Computed values

| Crystal | Symmetry | Case | Theory | Remark | Result | measured |
|---|---|---|---|---|---|---|
| Ta₂TiN₃ | P6₃/mmc, No. 194 | - | r²SCAN | - | calculated density 11.97 g cm⁻³; mean NN distance 2.188 Å; a-axis length 2.915 Å; unit-cell parameter c 17.03 Å; average Ti-site bond length (6 nearest neighbors) 2.155 Å | - |
| CdIn₂S₄ | P4̄2m, No. 111 | - | N12 | without LO-TO splitting | top zone-centre optical mode 323 cm-1 | CdIn2S4 (spinel, Fd-3m): highest zone-centre phonon = 366 cm⁻¹ (single crystal, Raman, A1g mode) |
| VRh₂Ag | Ama2, No. 40 | - | r²SCAN | - | calculated density 10.62 g cm⁻³; mean NN distance 2.604 Å; a-axis length 4.370 Å; b lattice parameter 9.641 Å; unit-cell parameter c 5.415 Å; average Ag-site bond length (12 nearest neighbors) 2.740 Å | - |
| SnPt₃Se₈ | C2/m, No. 12 | - | rVV10 | - | theoretical E_gap 0.00 eV | - |
| MgHfAg₄ | Cmmm, No. 65 | - | WC | - | electronic density of states near the Fermi level (within about 0.2 eV) 0.413 states/eV per atom | - |
| TiGaSi | Cmcm, No. 63 | [010] axis strained uniaxially by -0.8% | HSE06 | - | electronic density of states near the Fermi level (within about 0.2 eV) 0.330 states/eV per atom; strain energy per atom 0.458 meV atom⁻¹; applied uniaxial stress (σ > 0 for tension) -1.529 GPa | - |
| Zr3NiO | Cmcm | -1% biaxial strain in the (001) plane | HISS | - | theoretical E_gap 0.00 eV | - |
| Al | Fm-3m | +2.25% shear strain between [001] and [110] | SCAN | - | theoretical E_gap 0.00 eV | unstrained Al (Fm-3m): band gap = 0 eV (a metal, no gap) |